Calculated properties

PW91 predicts that the (0 0 1) rock-salt sodium fluoride surface (Fm-3m, No. 225) (slab thickness = 9.4 Å) has an E_vac − E_CBM of 1.22 eV.

PBE predicts that the (10-10) surface of wurtzite InP (P63mc) (10.9 Å film) has an E_vac − E_CBM of 4.19 eV. In the lab, InP (cubic, F-43m) shows an electron affinity of 4.4 eV.

r2SCAN predicts that the (001) surface of BiPO4 (Cmcm) (10.8 Å film) has an E_vac − E_CBM of 3.14 eV.

PBE gives the (0 1 0) YScInN3 surface (Imm2, No. 44) (slab thickness = 7.1 Å) an E_vac − E_CBM of 2.66 eV.

PBE predicts that the (110) surface of SnGe (F-43m) (4.4 Å film, hydrogen-capped) has an E_vac − E_CBM of 3.52 eV.

PBEsol+D3(BJ) gives the (0 1 0) face of CaMgSi (calcium magnesium silicide) (Pnma, No. 62) (slab thickness = 11.0 Å) an E_vac − E_CBM of 3.34 eV.

LDA predicts that a sheet of NiV2O6 (C2/m) (2 layers) has an E_vac − E_CBM of 5.92 eV.

vdW-DF2 predicts that a sheet of orthorhombic molybdenum trioxide (number of layers: 2) has an E_vac − E_CBM of 7.01 eV. In experiments on MoO3 (Pnma), the electron affinity is 6.4 eV.

PBE+D3(BJ) gives a sheet of HfPtS2Se2 (Pm, No. 6) (number of layers: 2) (remark: doubtful) an E_vac − E_CBM of 4.67 eV.

PBEsol predicts that the (010) surface of AgTlTe (Pnma) (9.9 Å film) has an E_vac − E_CBM of 3.59 eV.

LDA predicts that the (010) surface of β-Ga2Se3 (Cc) (18.0 Å film) has an E_vac − E_CBM of 4.51 eV.

HSE06@PBE predicts that the (010) surface of GaAlP2 (Pmc21) (20.0 Å film) has an E_vac − E_CBM of 3.51 eV.

r2SCAN predicts that the (1 1 0) antifluorite sodium selenide surface (slab thickness = 9.7 Å) has an E_vac − E_CBM of 2.19 eV.

LDA predicts that the (110) surface of CsKO (F-43m) (7.0 Å film) has an E_vac − E_CBM of 1.64 eV.

PBE0@PBE gives a sheet of InI (Cmcm) (1 layer) an E_vac − E_CBM of 2.04 eV.

PBEsol gives substitutional Al on the Cr site in a sheet of GeCrTe3 (dopant: Al, 25%) an E_vac − E_CBM of 4.54 eV.

r2SCAN+D3(BJ) predicts that a sheet of Sn2GeSe6 (C2/m, No. 12) (layer count 1) has an E_vac − E_CBM of 5.49 eV.

r2SCAN predicts that a sheet of Mo4Se5STe2 (remark: doubtful) has an E_vac − E_CBM of 3.91 eV.

PBE0@PBE gives the (0 0 1) rock-salt thallium bromide surface (slab thickness = 16.9 Å) an E_vac − E_CBM of 2.45 eV.

PBE predicts that the (1 1 0) chalcopyrite magnesium silicon nitride surface (slab thickness = 4.9 Å) has an E_vac − E_CBM of 2.99 eV.

PBEsol gives the (1 0 0) InAlO3 surface (C2/m, No. 12) (slab thickness = 6.3 Å) an E_vac − E_CBM of 4.16 eV.

HSE06@PBE gives the (11-20) surface of NaBiS2 (R-3m) (6.0 Å film) an E_vac − E_CBM of 3.83 eV.

PBEsol gives the (11-20) face of Cs2SnF6 (cesium hexafluorostannate) (P-3m1, No. 164) (slab thickness = 6.3 Å) an E_vac − E_CBM of 2.20 eV.

PBEsol predicts that the (11-20) surface of wurtzite ZnS (P63mc) (3.8 Å film) has an E_vac − E_CBM of 2.75 eV. Experimentally, ZnS (cubic, F-43m) has an electron affinity of 3.9 eV (298 K).